DFT results

HSE06 on r2SCAN geometries gives a Zn atom (neighbours O at 1.97, 1.98 and 2.12 Å; H at 1.63 Å; nearest metal Zn at 2.93 Å; 1.63 Å from the defect) at interstitial H (charge -1; as H on metal; nearest metals Zn at 1.6 Å, Zn at 1.7 Å, Zn at 2.8 Å, Zn at 3.1 Å and Zn at 3.2 Å) in amorphous In-Zn oxide (In:Zn = 1:3) (remark: such values missed their lab check; a learned potential made the glass; usually not the lowest form at this charge; includes a lasting rearrangement of the glass) a quadrupole coupling C_Q of ⁶⁷Zn of 12.4 MHz and a field-gradient asymmetry η of 0.32.

HSE06 on r2SCAN geometries predicts that a Zn atom (bonded to 4 O; 3.09 Å from the defect) at an O vacancy (charge +2; the missing O was bonded to 4 Zn; nearest metals Zn at 2.4 Å, Zn at 2.8 Å, Zn at 3.0 Å, Zn at 3.1 Å and Ga at 3.6 Å) in amorphous In-Ga-Zn oxide (In:Ga:Zn = 1:3:6) (remark: such values missed their lab check; a learned potential made the glass; includes a lasting rearrangement of the glass) has a quadrupole coupling C_Q of ⁶⁷Zn of 25.6 MHz.

HSE06 on r2SCAN geometries gives a Zn atom (bonded to 4 O; 3.59 Å from the defect) at interstitial H (charge -1; as H on metal; nearest metals Zn at 1.6 Å, Ga at 1.7 Å, Ga at 3.1 Å, Zn at 3.2 Å and Zn at 3.4 Å) in amorphous gallium zinc oxide with an atomic Ga:Zn ratio of 1:5 (remark: such values missed their lab check; a learned potential made the glass; usually not the lowest form at this charge) a quadrupole coupling C_Q of ⁶⁷Zn of 25.7 MHz.

HSE06 on r2SCAN geometries gives a Zn atom (bonded to 4 O; 3.65 Å from the defect) at an O vacancy holding one H (charge +1; as H on metal; the missing O was bonded to 1 Ga and 2 Zn; nearest metals Ga at 1.8 Å, Zn at 1.9 Å, Zn at 2.4 Å, Zn at 3.3 Å and Zn at 3.4 Å) in amorphous gallium zinc oxide with an atomic Ga:Zn ratio of 1:2 (remark: such values missed their lab check; a learned potential made the glass; the sign means little, as η is near 1) a quadrupole coupling C_Q of ⁶⁷Zn of 24.3 MHz.

HSE06 on r2SCAN geometries predicts that a Zn atom (bonded to 4 O; 3.57 Å from the defect) at an O vacancy holding one H (charge -1; as H on metal; the missing O was bonded to 1 In and 3 Zn; nearest metals Zn at 1.8 Å, Zn at 2.0 Å, Zn at 2.2 Å, In at 2.7 Å and Zn at 3.0 Å) in amorphous indium zinc oxide with an atomic In:Zn ratio of 1:5 (remark: such values missed their lab check; a learned potential made the glass; it may ionize in a larger cell; metals trap two of the electrons, and in HSE06 such forms are almost never as stable as charge +1; includes a lasting rearrangement of the glass) has a quadrupole coupling C_Q of ⁶⁷Zn of 15.4 MHz.